DFT results

When AlAuCu6 (P-6m2) is calculated with r2SCAN meta-GGA, the volume is 12.6 Å^3/atom.